Within GGA-PBEsol, Ti2VNi (P4/mmm) is found to have an intrinsic resistivity at 300 K of 32 μΩ cm.